| formula | space group | case | observed | theory | remark | result |
|---|---|---|---|---|---|---|
| alpha-elemental boron | - | -3% biaxial strain in the (0001) plane | unstrained B (β-rhombohedral, R-3m): electron mass = 4.5 m_e | optB86b-vdW | doubtful | CBM effective mass 0.99 mₑ |
| ordered Cd0.5Hg0.5S | P-4m2 | - | - | GLLB-SC | - | hole effective mass m_h* harmonically averaged over directions 0.233 mₑ |
| rock-salt CaSe | Fm-3m | -1% biaxial strain in the (001) plane | - | PBE | doubtful | CBM effective mass 0.38 mₑ |
| ZrSiC2 | P3m1 | - | - | PBEsol | - | calculated energy gap 0.82 eV |
| KTlO2 | R-3m | - | - | PET-MAD-S 1.6 (machine-learned potential) | - | mean atomic volume 15.7 A^3/atom |
| tetragonal lead(II) titanate | - | at 5 GPa | - | LDA | doubtful | CBM effective mass 0.63 mₑ |
| ordered CdS0.5Te0.5 | P-4m2 | +1.5% biaxial strain in the (001) plane | - | Stillinger-Weber (force field) | - | strain energy 2.985 meV atom⁻¹; average of the two in-plane principal stresses (tension taken as positive) 1.093 GPa |
| TiSi2C3 | I-4m2 | +0.5% biaxial strain in the (001) plane | - | PET-OMAD-S (machine-learned potential) | - | strain energy 0.565 meV atom⁻¹; average of the two in-plane principal stresses (tension taken as positive) 1.604 GPa |